Relaxed structures from a DFT study of interstitial Fe near the interface of Si4O5N2 on Si(001)

They can include metastable forms and reference structures, such as a clean host or a free molecule. Learned potentials proposed many of the starting structures, and made any amorphous part.

A periodic cell (FeH6N22O54Si154, charge +3, net moment 1 μB), relaxed in r2SCAN:
237
Lattice="11.5491 0 0 0 11.5491 0 -0.5436 -0.5228 28.8671" pbc="T T T"
O 10.928 7.295 0.185
O 0.395 11.336 0.338
O 3.294 11.313 0.358
Si 2.157 3.398 0.53
Si 10.295 11.422 0.505
Si 9.307 3.842 0.591
O 4.849 6.038 0.577
Si 4.531 7.638 0.637
Si 4.947 11.252 0.617
Si 5.209 3.286 0.806
Si 9.469 7.455 1.006
Si 2.244 7.801 1.008
Si 1.839 11.365 1.145
Si 9.547 1.789 1.823
O 5.593 8.059 1.796
Si 5.36 5.263 2.015
Si 1.728 5.603 2.046
Si 9.535 9.586 1.966
Si 5.49 1.466 2.131
Si 9.324 5.53 2.234
Si 1.819 1.846 2.271
Si 5.549 9.648 2.29
Si 1.791 9.493 2.507
Si 7.576 1.731 3.272
Si 11.324 1.883 3.424
Si 7.317 5.627 3.385
Si 11.338 5.596 3.434
Si 7.612 9.659 3.407
Si 3.586 5.572 3.53
Si 3.705 1.744 3.629
Si 11.281 9.489 3.557
Si 3.715 9.566 3.77
Si 7.466 3.674 4.72
Si 7.474 7.613 4.707
Si 7.571 -0.053 4.829
Si 11.345 -0.071 4.816
Si 11.334 7.519 4.84
Si 3.676 3.695 4.935
Si 11.362 3.731 4.868
Si 3.688 7.514 4.908
Si 3.646 -0.086 5.062
Si 9.378 7.544 6.147
Si 5.655 -0.102 6.238
Si 9.455 -0.083 6.213
Si 1.724 3.693 6.248
Si 5.63 3.689 6.219
Si 9.387 3.726 6.154
Si 1.717 7.548 6.205
Si 5.633 7.568 6.204
Si 1.663 -0.103 6.263
Si 9.409 5.639 7.546
Si 9.433 9.492 7.516
Si 1.716 1.79 7.625
Si 5.616 1.788 7.606
Si 9.437 1.821 7.576
Si 1.739 5.636 7.59
Si 5.639 5.635 7.564
Si 1.71 9.486 7.553
Si 5.61 9.498 7.563
Si 3.673 1.767 8.933
Si 3.693 5.644 8.925
Si 11.344 5.642 8.928
Si 3.653 9.508 8.893
Si 7.529 9.505 8.919
Si 11.346 9.498 8.908
Si 7.525 1.777 8.953
Si 11.348 1.791 8.961
Si 7.525 5.641 8.955
Si -0.178 -0.152 10.313
Si 3.657 -0.151 10.301
Si 7.521 -0.147 10.326
Si -0.175 3.706 10.294
Si 3.677 3.693 10.273
Si 7.517 3.696 10.285
Si -0.17 7.594 10.269
Si 3.665 7.598 10.272
Si 7.533 7.591 10.283
Si 9.436 3.649 11.617
Si 1.764 3.667 11.645
Si 5.597 3.693 11.641
Si 9.466 7.623 11.624
Si 5.599 7.671 11.629
Si 1.756 -0.159 11.693
Si 5.568 -0.147 11.678
Si 9.45 -0.147 11.684
Si 1.747 7.575 11.657
Si 9.489 5.624 12.828
Si 5.527 5.694 12.87
Si 5.558 1.777 13.034
Si 1.755 5.604 12.957
Si 1.743 1.765 13.063
Si 9.446 1.767 13.053
Si 1.803 9.472 13.08
Si 5.615 9.53 13.126
Si 9.451 9.499 13.075
Si 7.545 5.792 14.053
Si -0.212 5.453 14.246
Si 3.682 5.687 14.325
Si -0.188 1.704 14.445
Si 7.493 1.723 14.395
Si -0.152 9.432 14.398
Si 3.666 1.815 14.452
Si 3.704 9.468 14.533
Si 7.562 9.636 14.518
Si 7.292 3.866 15.272
Si -0.124 7.376 15.521
Si 7.519 7.558 15.595
Si 3.59 3.815 15.747
Si -0.184 -0.237 15.813
Si 3.727 -0.1 15.824
Si -0.26 3.623 15.81
Si 3.722 7.488 15.886
Si 7.622 -0.018 16.061
Si 9.072 3.865 16.742
Si 5.602 4.455 16.81
Si 9.492 7.093 16.781
Si 1.669 6.899 16.946
Si 1.74 0.171 17.038
H 1.719 1.67 17.034
Si 5.768 6.81 16.961
Si 1.691 4.387 17.077
Si 5.577 -0.054 17.311
N 9.291 5.429 17.397
Si 9.682 -0.047 17.483
O 8.284 2.766 17.732
O 1.345 7.86 18.238
O 5.368 10.099 18.206
O 6.039 3.951 18.34
N 5.645 1.343 18.403
N 9.77 7.63 18.416
O 10.235 1.126 18.515
O 1.967 3.705 18.542
O 6.288 6.967 18.508
O 9.466 10.226 18.458
Si 6.896 2.59 18.593
Si 9.702 6.003 18.951
Si 1.844 -0.064 19.377
O 11.136 5.437 19.448
Si 9.381 8.933 19.431
O 3.41 8.658 19.55
N 3.562 -0.114 19.599
Si 4.428 9.926 19.551
Si 1.802 8.373 19.701
Si 4.539 1.313 19.77
N 1.044 1.48 19.945
Si 7.135 7.046 19.895
Si 10.865 1.324 20.023
Si 1.922 3.028 20.025
N 7.797 8.646 20.02
O 7.427 2.29 20.078
N 8.485 5.905 20.121
N 1.188 9.988 20.081
N 3.488 2.517 20.548
O 1.357 7.09 20.679
O 7.562 -0.326 20.8
Si 0.453 5.687 20.81
O 10.366 9.024 20.768
O 5.407 9.688 20.814
O 10.59 -0.005 20.892
O 10.143 2.511 20.865
H 6.142 6.809 20.942
O 1.327 4.281 20.967
Si 7.011 9.727 21.075
Si 7.056 1.165 21.215
Si -0.117 10.2 21.19
N 5.376 1.149 21.313
Si 9.02 5.624 21.727
Si 3.892 1.604 22.045
N 10.759 5.845 22.029
H 2.904 0.522 22.072
Si 9.255 2.656 22.238
O 8.629 4.142 22.235
O 8 1.639 22.437
O 8.122 6.678 22.568
O 7.313 9.253 22.611
O 0.496 10.399 22.692
Si 7.244 7.797 23.318
O 5.66 7.387 23.375
O 10.2 2.403 23.517
O 3.984 2.033 23.617
Si 10.97 6.146 23.709
H 1.148 4.586 23.81
O 10.837 7.729 24.063
Si 1.004 10.9 24.172
O 2.53 -0.086 24.349
H 7.076 4.395 24.335
N 0.863 5.41 24.328
O 3.237 8.07 24.335
O 9.678 5.52 24.482
O 0.092 0.579 24.695
Si 4.721 7.499 24.683
Si 3.598 1.025 24.867
Si 10.477 1.67 24.921
N 7.857 7.736 24.926
N 0.884 9.482 25.129
N 7.129 4.951 25.179
Si 8.408 6.078 25.321
Si 10.92 8.736 25.339
O 4.917 0.282 25.44
O 4.611 6.025 25.406
Si 2.207 8.505 25.528
O 9.8 9.889 25.459
O 9.212 0.91 25.59
N 5.393 8.626 25.801
O 10.896 2.869 25.929
O 3.009 1.988 26.041
Si 1.361 5.549 25.955
Si 7.076 8.823 26.027
N 7.284 10.546 26.036
Si 5.759 5.146 26.175
O 1.82 7.07 26.213
Si 8.913 11.009 26.242
O 2.508 4.525 26.555
O 2.964 9.38 26.647
Si 5.947 -0.084 26.654
O 10.91 7.856 26.702
N 5.132 3.652 26.779
Si 3.462 3.242 26.959
N 8.895 6.119 26.958
N 0.111 5.22 27.146
Si 4.465 9.114 27.141
O 6.508 1.283 27.324
Si -0.4 3.546 27.354
O 6.305 5.987 27.471
Si 10.474 6.487 27.454
O 7.461 8.357 27.545
O 9.241 11.024 27.84
Si 6.119 2.748 27.919
N 5.096 10.541 27.883
Si 7.643 6.779 27.95
O 0.69 2.578 28.076
O 4.401 7.881 28.172
O 7.481 3.436 28.449
O 9.967 3.607 28.422
H 1.144 7.677 28.557
N 3.2 2.915 28.671
Fe 1.949 5.122 28.756

A periodic cell (FeH6N22O54Si154, charge +3, net moment 1 μB), relaxed in r2SCAN:
237
Lattice="11.5491 0 0 0 11.5491 0 -0.5436 -0.5228 28.8671" pbc="T T T"
O 10.909 7.233 0.07
Fe 1.209 6.223 0.169
O 0.417 11.343 0.315
O 3.319 11.325 0.357
Si 10.315 11.411 0.474
Si 2.192 3.538 0.59
Si 9.296 3.82 0.571
O 5.193 6.026 0.624
Si 4.968 11.262 0.621
Si 4.715 7.562 0.7
Si 5.207 3.281 0.802
Si 9.459 7.422 0.975
Si 1.859 11.39 1.126
Si 2.474 7.67 1.267
Si 9.562 1.771 1.809
O 5.793 8.116 1.78
Si 9.582 9.562 1.941
Si 5.504 1.468 2.134
Si 5.51 5.21 2.051
Si 1.837 1.869 2.249
Si 1.801 5.452 2.207
Si 9.389 5.502 2.229
Si 5.62 9.684 2.292
Si 1.841 9.515 2.48
Si 7.598 1.725 3.271
Si 11.347 1.861 3.416
Si 7.415 5.609 3.439
Si 7.676 9.671 3.421
Si 11.366 5.531 3.51
Si 11.331 9.457 3.537
Si 3.716 1.741 3.624
Si 3.722 5.564 3.552
Si 3.764 9.578 3.757
Si 7.526 7.62 4.72
Si 7.62 -0.046 4.842
Si 7.515 3.649 4.751
Si 11.373 7.5 4.846
Si 11.376 11.45 4.802
Si 11.366 3.668 4.915
Si 3.731 7.525 4.909
Si 3.721 3.676 4.952
Si 3.689 -0.088 5.065
Si 5.695 -0.107 6.242
Si 9.5 -0.091 6.224
Si 5.669 3.674 6.238
Si 9.409 3.69 6.204
Si 1.758 7.538 6.207
Si 9.421 7.538 6.162
Si 5.675 7.566 6.208
Si 1.758 3.681 6.255
Si 1.697 11.433 6.255
Si 9.466 9.485 7.528
Si 1.749 1.773 7.627
Si 5.651 1.774 7.622
Si 9.468 1.792 7.611
Si 1.766 5.626 7.594
Si 5.668 5.63 7.569
Si 9.437 5.63 7.56
Si 1.74 9.478 7.553
Si 5.642 9.494 7.569
Si 3.701 1.754 8.939
Si 3.719 5.637 8.929
Si 11.373 5.636 8.936
Si 3.681 9.501 8.895
Si 7.558 9.497 8.927
Si 11.379 9.493 8.914
Si -0.163 1.78 8.975
Si 7.551 1.759 8.976
Si 7.551 5.636 8.963
Si -0.151 -0.161 10.324
Si 3.679 -0.161 10.307
Si 7.542 -0.162 10.343
Si -0.151 3.699 10.301
Si 3.699 3.685 10.275
Si 7.538 3.688 10.292
Si -0.148 7.59 10.275
Si 3.685 7.592 10.274
Si 7.552 7.585 10.291
Si 9.457 3.643 11.621
Si 1.787 3.662 11.649
Si 5.616 3.686 11.644
Si 9.486 7.619 11.63
Si 5.616 7.665 11.635
Si 1.778 -0.166 11.702
Si 5.585 -0.157 11.687
Si 9.474 -0.154 11.693
Si 1.767 7.57 11.662
Si 9.503 5.618 12.829
Si 5.538 5.687 12.871
Si 5.571 1.771 13.037
Si 1.768 5.598 12.96
Si 1.757 1.761 13.067
Si 9.46 1.762 13.057
Si 1.817 9.467 13.087
Si 5.626 9.524 13.134
Si 9.465 9.495 13.083
Si 7.558 5.784 14.053
Si -0.2 5.446 14.249
Si 3.692 5.682 14.327
Si -0.176 1.702 14.449
Si 7.505 1.718 14.397
Si -0.139 9.428 14.405
Si 3.678 1.812 14.454
Si 3.715 9.467 14.54
Si 7.572 9.636 14.524
Si 7.295 3.86 15.271
Si -0.119 7.37 15.522
Si 7.522 7.555 15.589
Si 3.593 3.811 15.748
Si -0.178 -0.238 15.816
Si 3.732 -0.098 15.829
Si -0.257 3.618 15.818
Si 3.723 7.485 15.884
Si 7.622 -0.016 16.07
Si 9.068 3.859 16.749
Si 5.604 4.456 16.806
Si 9.492 7.09 16.774
Si 5.766 6.81 16.949
Si 1.673 6.893 16.945
Si 1.744 0.177 17.039
H 1.724 1.677 17.03
Si 1.695 4.382 17.083
Si 5.573 -0.045 17.323
N 9.281 5.428 17.391
Si 9.683 -0.043 17.481
O 8.277 2.769 17.747
O 1.345 7.859 18.231
O 5.355 10.105 18.21
O 6.031 3.959 18.34
N 5.637 1.348 18.424
N 9.762 7.63 18.41
O 10.229 1.129 18.518
O 6.271 6.979 18.498
O 9.471 10.228 18.453
Si 6.885 2.599 18.605
O 1.973 3.705 18.55
Si 9.685 6.004 18.945
Si 1.835 -0.057 19.376
O 11.118 5.432 19.436
Si 9.376 8.934 19.422
N 3.552 -0.108 19.612
O 3.399 8.662 19.556
Si 4.414 9.932 19.554
Si 1.791 8.375 19.696
Si 4.528 1.318 19.794
N 1.034 1.484 19.949
Si 7.118 7.062 19.883
Si 10.855 1.327 20.028
Si 1.913 3.032 20.035
N 7.787 8.659 20.005
O 7.405 2.315 20.098
N 8.461 5.914 20.109
N 1.173 9.991 20.065
N 3.475 2.522 20.57
O 1.335 7.093 20.672
O 7.548 -0.306 20.782
Si 0.43 5.69 20.8
O 10.356 9.024 20.762
O 5.399 9.695 20.812
O 10.582 -0.003 20.897
O 10.13 2.514 20.868
H 6.123 6.832 20.93
O 1.307 4.287 20.967
Si 7.004 9.744 21.057
Si 7.041 1.177 21.224
Si -0.125 10.199 21.18
N 5.362 1.156 21.339
Si 8.987 5.633 21.715
N 10.725 5.85 22.006
H 2.895 0.524 22.09
Si 3.876 1.612 22.073
Si 9.237 2.669 22.237
O 8.599 4.15 22.224
O 7.993 1.639 22.444
O 8.079 6.681 22.561
O 7.31 9.273 22.593
O 0.507 10.386 22.675
Si 7.207 7.821 23.297
O 5.619 7.435 23.359
O 10.177 2.439 23.524
O 3.951 2.044 23.648
Si 10.941 6.169 23.68
H 1.142 4.641 23.767
O 10.801 7.762 23.991
Si 0.998 10.901 24.155
H 6.994 4.398 24.266
N 0.827 5.443 24.302
O 3.202 8.096 24.337
O 2.51 -0.076 24.365
O 9.648 5.554 24.467
O 0.055 0.567 24.645
Si 4.683 7.515 24.674
Si 3.578 1.03 24.902
Si 10.458 1.662 24.901
N 7.813 7.749 24.905
N 7.063 4.948 25.112
N 0.858 9.492 25.121
Si 8.332 6.079 25.254
Si 10.881 8.766 25.265
O 4.904 0.262 25.427
O 4.561 6.027 25.36
O 9.765 9.919 25.381
Si 2.173 8.512 25.537
O 9.184 0.923 25.577
N 5.358 8.61 25.825
O 10.932 2.813 25.935
Si 1.359 5.546 25.927
Si 7.041 8.823 26.027
N 7.263 10.541 26.032
O 3.017 1.943 26.122
Si 5.702 5.141 26.13
O 1.77 7.077 26.207
Si 8.892 11.013 26.214
O 2.464 4.468 26.403
Si 5.926 -0.088 26.648
O 10.818 7.88 26.625
O 2.931 9.371 26.669
N 5.095 3.661 26.771
N 8.801 6.095 26.897
Si 3.408 3.272 26.984
N 0.024 5.236 27.063
Si 4.432 9.098 27.168
O 6.488 1.286 27.307
Si -0.41 3.549 27.328
Si 10.368 6.494 27.297
O 6.253 6.016 27.402
O 7.446 8.354 27.544
O 9.261 11.001 27.806
Si 6.091 2.753 27.9
Si 7.59 6.767 27.921
N 5.092 10.529 27.883
O 0.73 2.731 28.131
O 4.336 7.881 28.222
O 7.458 3.437 28.447
O 9.94 3.604 28.38
H 1.369 7.215 28.647
N 3.198 2.986 28.713

A periodic cell (FeH6N22O54Si154, charge +2, net moment 2 μB), relaxed in r2SCAN:
237
Lattice="11.5491 0 0 0 11.5491 0 -0.5436 -0.5228 28.8671" pbc="T T T"
O 10.938 7.26 0.169
O 0.401 11.324 0.306
O 3.304 11.316 0.336
Si 2.165 3.325 0.532
Si 10.302 11.408 0.484
Si 9.326 3.823 0.569
O 5.116 6.054 0.58
Si 4.956 11.251 0.605
Si 4.595 7.62 0.653
Si 5.269 3.265 0.8
Fe 3.158 5.345 0.767
Si 9.483 7.448 0.985
Si 2.261 7.667 0.97
Si 1.844 11.315 1.12
Si 9.549 1.775 1.807
O 5.586 8.08 1.847
Si 9.556 9.577 1.951
Si 5.49 1.455 2.134
Si 5.505 5.231 2.05
Si 9.313 5.524 2.21
Si 1.588 5.69 2.235
Si 1.81 1.782 2.257
Si 5.558 9.684 2.295
Si 1.828 9.428 2.437
Si 7.583 1.726 3.27
Si 11.32 1.869 3.415
Si 7.633 9.668 3.399
Si 3.62 5.598 3.499
Si 7.379 5.627 3.466
Si 11.323 9.47 3.525
Si 3.697 1.749 3.618
Si 11.228 5.594 3.551
Si 3.716 9.588 3.754
Si 7.48 3.648 4.75
Si 7.485 7.643 4.732
Si 7.581 -0.054 4.832
Si 11.355 -0.087 4.8
Si 3.678 3.71 4.908
Si 11.354 3.689 4.9
Si 3.704 7.544 4.896
Si 11.316 7.556 4.882
Si 3.638 -0.072 5.058
Si 5.653 -0.105 6.231
Si 9.468 -0.091 6.211
Si 1.737 3.697 6.249
Si 5.623 3.688 6.22
Si 9.388 3.704 6.193
Si 1.731 7.542 6.201
Si 5.635 7.571 6.213
Si 9.373 7.56 6.188
Si 1.664 -0.1 6.261
Si 1.705 9.49 7.548
Si 9.425 9.506 7.544
Si 1.717 1.793 7.625
Si 5.61 1.784 7.604
Si 9.44 1.801 7.597
Si 1.736 5.64 7.594
Si 5.637 5.636 7.567
Si 9.406 5.638 7.564
Si 5.602 9.504 7.569
Si 3.669 1.762 8.935
Si 3.689 5.642 8.928
Si 11.345 5.641 8.939
Si 3.64 9.507 8.888
Si 7.519 9.508 8.932
Si 11.35 9.496 8.915
Si 7.519 1.77 8.959
Si 11.357 1.789 8.971
Si 7.52 5.637 8.966
Si -0.179 -0.151 10.322
Si 3.65 -0.155 10.3
Si 7.507 -0.144 10.338
Si -0.18 3.706 10.306
Si 3.676 3.688 10.273
Si 7.511 3.692 10.291
Si -0.18 7.596 10.281
Si 3.652 7.604 10.265
Si 7.519 7.592 10.289
Si 9.43 3.648 11.627
Si 1.764 3.666 11.648
Si 5.588 3.691 11.643
Si 9.454 7.614 11.633
Si 5.575 7.667 11.621
Si 1.755 -0.164 11.7
Si 5.553 -0.153 11.681
Si 9.448 -0.149 11.688
Si 1.741 7.568 11.663
Si 9.474 5.621 12.844
Si 5.524 5.702 12.857
Si 5.553 1.768 13.03
Si 1.75 5.597 12.969
Si 1.741 1.762 13.068
Si 9.438 1.764 13.06
Si 1.799 9.467 13.087
Si 5.606 9.528 13.121
Si 9.441 9.5 13.077
Si 7.51 5.779 14.05
Si -0.221 5.441 14.255
Si 3.685 5.68 14.322
Si -0.19 1.708 14.449
Si 7.477 1.725 14.39
Si -0.159 9.421 14.401
Si 3.665 1.814 14.452
Si 3.706 9.462 14.538
Si 7.551 9.627 14.52
Si 7.317 3.86 15.287
Si -0.129 7.367 15.529
Si 7.52 7.553 15.596
Si -0.185 -0.241 15.81
Si 3.729 -0.101 15.827
Si -0.266 3.615 15.834
Si 3.603 3.811 15.752
Si 3.727 7.479 15.886
Si 7.618 -0.017 16.059
Si 9.062 3.857 16.752
Si 5.617 4.446 16.809
Si 9.482 7.084 16.78
Si 1.675 6.887 16.941
Si 1.741 0.168 17.037
H 1.717 1.667 17.041
Si 5.774 6.8 16.96
Si 1.697 4.376 17.074
Si 5.579 -0.049 17.318
N 9.286 5.426 17.407
Si 9.681 -0.049 17.478
O 8.301 2.756 17.774
O 1.354 7.853 18.235
O 5.367 10.102 18.212
O 6.042 3.95 18.349
N 5.651 1.339 18.426
N 9.772 7.629 18.416
O 10.248 1.113 18.517
O 1.978 3.703 18.548
O 6.281 6.964 18.514
O 9.465 10.227 18.461
Si 6.901 2.593 18.609
Si 9.705 5.999 18.947
Si 1.845 -0.063 19.374
O 11.14 5.434 19.448
Si 9.383 8.93 19.427
N 3.562 -0.114 19.613
O 3.412 8.658 19.558
Si 4.429 9.927 19.556
Si 1.804 8.371 19.697
Si 4.542 1.311 19.789
Si 7.138 7.046 19.892
Si 10.869 1.319 20.024
N 1.047 1.479 19.951
Si 1.925 3.029 20.029
N 7.797 8.649 20.018
O 7.406 2.307 20.109
N 8.489 5.907 20.123
N 1.187 9.986 20.076
N 3.488 2.518 20.565
O 1.36 7.091 20.68
O 7.559 -0.317 20.805
Si 0.454 5.69 20.807
O 10.366 9.022 20.768
O 5.41 9.688 20.819
O 10.597 -0.006 20.902
O 10.139 2.506 20.861
H 6.149 6.812 20.945
O 1.331 4.285 20.972
Si 7.015 9.73 21.072
Si 7.049 1.169 21.233
Si -0.114 10.195 21.187
N 5.369 1.144 21.342
Si 9.024 5.625 21.725
N 10.76 5.852 22.023
H 2.892 0.525 22.086
Si 3.881 1.605 22.063
Si 9.258 2.654 22.238
O 8.636 4.142 22.235
O 8.002 1.639 22.452
O 8.12 6.673 22.569
O 7.325 9.258 22.608
O 0.505 10.383 22.689
Si 7.247 7.801 23.311
O 5.659 7.407 23.364
O 10.21 2.397 23.511
O 3.959 2.034 23.641
H 1.308 4.746 23.717
Si 10.979 6.146 23.704
O 10.812 7.73 24.064
Si 1.006 10.883 24.171
H 7.096 4.38 24.317
N 0.882 5.448 24.308
O 3.237 8.076 24.333
O 2.528 -0.098 24.36
O 9.684 5.513 24.47
O 0.087 0.559 24.689
Si 4.721 7.505 24.673
Si 3.602 1.003 24.881
Si 10.477 1.656 24.911
N 7.853 7.731 24.92
N 0.887 9.468 25.129
N 7.138 4.942 25.157
Si 8.416 6.072 25.305
Si 10.92 8.73 25.338
O 4.937 0.244 25.396
O 4.62 6.025 25.378
O 9.803 9.887 25.445
Si 2.207 8.489 25.536
O 9.198 0.899 25.559
N 5.394 8.617 25.807
O 10.887 2.824 25.945
Si 1.372 5.539 25.954
Si 7.078 8.816 26.022
N 7.289 10.534 26.02
O 3.066 1.915 26.119
Si 5.767 5.149 26.146
O 1.841 7.06 26.23
Si 8.914 11.004 26.224
O 2.514 4.462 26.393
Si 5.954 -0.093 26.626
O 10.906 7.875 26.714
O 2.965 9.373 26.651
N 5.137 3.666 26.769
Si 3.457 3.264 26.932
N 8.895 6.124 26.942
N 0.056 5.221 27.037
Si 4.468 9.117 27.141
O 6.515 1.286 27.273
Si -0.383 3.577 27.326
O 6.312 6.008 27.429
Si 10.485 6.476 27.424
O 7.468 8.365 27.545
O 9.239 11.03 27.824
Si 6.141 2.747 27.88
Si 7.652 6.782 27.93
N 5.103 10.55 27.869
O 0.743 2.649 28.048
O 4.411 7.907 28.206
O 7.511 3.426 28.407
O 10.011 3.603 28.439
H 1.187 7.494 28.509
N 3.23 2.983 28.691

A periodic cell (FeH6N22O54Si154, net moment 2 μB), relaxed in r2SCAN:
237
Lattice="11.5491 0 0 0 11.5491 0 -0.5436 -0.5228 28.8671" pbc="T T T"
O 10.915 7.256 0.164
O 0.395 11.324 0.302
O 3.301 11.327 0.318
Si 10.302 11.405 0.498
Si 2.165 3.463 0.618
Si 9.31 3.83 0.573
O 5.317 6.071 0.594
Si 4.942 11.252 0.62
Si 4.604 7.554 0.676
Si 5.242 3.274 0.809
Fe 3.33 5.329 0.938
Si 9.468 7.435 0.997
Si 2.27 7.56 0.978
Si 1.846 11.316 1.126
Si 9.553 1.779 1.811
O 5.54 8.091 1.888
Si 9.555 9.569 1.958
Si 5.476 1.458 2.133
Si 5.502 5.199 2.061
Si 1.821 1.794 2.231
Si 9.316 5.514 2.231
Si 1.584 5.581 2.17
Si 5.531 9.692 2.305
Si 1.849 9.386 2.375
Si 7.576 1.731 3.265
Si 11.34 1.862 3.411
Si 7.622 9.664 3.393
Si 3.599 5.585 3.486
Si 7.369 5.623 3.465
Si 11.263 5.587 3.528
Si 11.352 9.455 3.504
Si 3.685 1.747 3.623
Si 3.691 9.59 3.757
Si 7.488 7.636 4.731
Si 7.58 -0.055 4.823
Si 7.487 3.652 4.752
Si 11.36 11.45 4.781
Si 3.69 3.715 4.897
Si 11.358 3.688 4.887
Si 3.702 7.524 4.866
Si 11.323 7.541 4.861
Si 3.633 -0.073 5.056
Si 5.651 -0.11 6.225
Si 9.474 -0.097 6.197
Si 1.745 3.692 6.237
Si 5.624 3.681 6.218
Si 9.397 3.699 6.188
Si 1.738 7.544 6.187
Si 5.627 7.572 6.199
Si 9.382 7.562 6.176
Si 1.659 -0.101 6.258
Si 1.703 9.485 7.538
Si 9.428 9.504 7.537
Si 1.714 1.793 7.618
Si 5.616 1.778 7.599
Si 9.444 1.794 7.589
Si 1.738 5.638 7.578
Si 5.64 5.635 7.556
Si 9.409 5.639 7.553
Si 5.607 9.497 7.562
Si 3.67 1.761 8.926
Si 3.69 5.641 8.919
Si 11.35 5.641 8.931
Si 3.639 9.508 8.878
Si 7.522 9.508 8.928
Si 11.353 9.498 8.912
Si 7.523 1.766 8.955
Si 11.359 1.789 8.969
Si 7.523 5.638 8.958
Si -0.179 -0.151 10.322
Si 3.651 -0.158 10.292
Si 7.512 -0.147 10.338
Si -0.18 3.707 10.302
Si 3.678 3.686 10.265
Si 7.514 3.69 10.285
Si -0.179 7.596 10.277
Si 3.654 7.605 10.257
Si 7.523 7.592 10.286
Si 1.767 3.667 11.642
Si 5.59 3.693 11.637
Si 9.431 3.653 11.624
Si 9.457 7.614 11.632
Si 5.575 7.668 11.615
Si 1.758 -0.162 11.696
Si 5.553 -0.15 11.675
Si 9.45 -0.146 11.691
Si 1.743 7.567 11.659
Si 9.475 5.623 12.848
Si 5.531 5.704 12.854
Si 5.555 1.768 13.027
Si 1.752 5.595 12.968
Si 1.742 1.764 13.067
Si 9.439 1.769 13.063
Si 1.8 9.469 13.085
Si 5.608 9.53 13.118
Si 9.444 9.501 13.079
Si 7.51 5.783 14.048
Si -0.218 5.444 14.253
Si 3.689 5.68 14.316
Si -0.187 1.714 14.447
Si 7.475 1.731 14.387
Si 3.668 1.819 14.447
Si -0.156 9.424 14.401
Si 3.708 9.463 14.535
Si 7.551 9.629 14.519
Si 7.324 3.865 15.29
Si -0.128 7.369 15.531
Si 7.524 7.555 15.598
Si -0.187 -0.235 15.812
Si 3.731 -0.098 15.824
Si -0.266 3.618 15.84
Si 3.607 3.814 15.755
Si 3.729 7.479 15.883
Si 7.619 -0.012 16.06
Si 9.065 3.862 16.75
Si 5.62 4.449 16.806
Si 9.484 7.088 16.778
Si 1.679 6.886 16.936
Si 1.743 0.171 17.033
Si 5.776 6.801 16.955
H 1.724 1.67 17.052
Si 1.698 4.377 17.072
Si 5.58 -0.044 17.314
N 9.285 5.431 17.412
Si 9.678 -0.043 17.478
O 8.303 2.761 17.782
O 1.362 7.853 18.236
O 5.366 10.108 18.216
N 5.651 1.343 18.431
O 6.04 3.954 18.353
N 9.775 7.633 18.419
O 10.244 1.115 18.531
O 6.279 6.971 18.514
O 9.469 10.233 18.466
Si 6.902 2.599 18.609
O 1.981 3.708 18.554
Si 9.704 6.004 18.947
Si 1.844 -0.06 19.369
Si 9.385 8.933 19.426
O 11.137 5.437 19.453
N 3.561 -0.109 19.618
O 3.414 8.663 19.566
Si 4.429 9.934 19.558
Si 1.805 8.373 19.695
Si 4.541 1.315 19.793
Si 7.137 7.052 19.89
Si 10.868 1.319 20.034
N 1.046 1.483 19.956
Si 1.924 3.033 20.032
N 7.798 8.656 20.018
O 7.404 2.314 20.112
N 8.487 5.913 20.123
N 1.186 9.987 20.072
N 3.486 2.52 20.572
O 1.36 7.095 20.682
O 7.56 -0.31 20.806
Si 0.448 5.695 20.813
O 10.367 9.024 20.769
O 5.412 9.697 20.82
O 10.602 -0.006 20.913
O 10.143 2.503 20.881
H 6.147 6.82 20.941
O 1.327 4.288 20.976
Si 7.018 9.736 21.073
Si 7.049 1.177 21.236
Si -0.109 10.193 21.191
N 5.369 1.149 21.345
Si 9.018 5.636 21.729
N 10.753 5.864 22.022
H 2.895 0.518 22.086
Si 3.88 1.603 22.072
O 8.63 4.148 22.23
Si 9.257 2.663 22.255
O 8 1.645 22.456
O 8.106 6.688 22.556
O 7.329 9.268 22.607
O 0.519 10.371 22.687
Si 7.24 7.811 23.317
O 5.65 7.432 23.362
O 10.195 2.418 23.539
O 3.956 2.031 23.645
H 1.255 4.711 23.727
Si 10.97 6.156 23.709
O 10.811 7.74 24.067
Si 1.007 10.881 24.175
H 7.107 4.366 24.305
N 0.87 5.453 24.297
O 3.235 8.089 24.334
O 2.523 -0.091 24.359
O 9.663 5.524 24.45
O 0.074 0.556 24.661
Si 4.715 7.508 24.681
Si 3.597 1.008 24.9
Si 10.48 1.659 24.934
N 7.846 7.736 24.919
N 7.128 4.941 25.135
N 0.886 9.472 25.135
O 4.612 6.015 25.348
Si 8.401 6.072 25.308
Si 10.916 8.737 25.349
O 4.929 0.236 25.398
O 9.8 9.897 25.443
Si 2.206 8.489 25.546
O 9.199 0.9 25.572
N 5.386 8.605 25.826
O 10.932 2.801 25.97
Si 1.361 5.532 25.952
Si 7.07 8.814 26.034
N 7.28 10.533 26.02
O 3.056 1.915 26.127
Si 5.754 5.135 26.13
O 1.828 7.056 26.21
Si 8.905 11.003 26.238
O 2.499 4.444 26.345
Si 5.941 -0.098 26.64
O 10.896 7.883 26.718
O 2.967 9.359 26.665
N 5.125 3.662 26.761
N 8.888 6.13 26.935
Si 3.435 3.271 26.958
N 0.034 5.227 27.014
Si 4.465 9.095 27.176
O 6.505 1.287 27.264
Si -0.378 3.587 27.353
O 6.313 6.029 27.374
Si 10.477 6.479 27.427
O 7.475 8.366 27.549
O 9.23 11.021 27.831
Si 6.115 2.742 27.897
Si 7.642 6.777 27.933
N 5.103 10.539 27.878
O 0.742 2.716 28.122
O 4.409 7.889 28.236
O 7.487 3.425 28.416
O 9.962 3.616 28.401
H 1.18 7.408 28.528
N 3.223 2.995 28.688
